- ordered LuGa0.5Al0.5O3 (space group #146): DFT (PBE) average volume per atom 11 Å³ per atom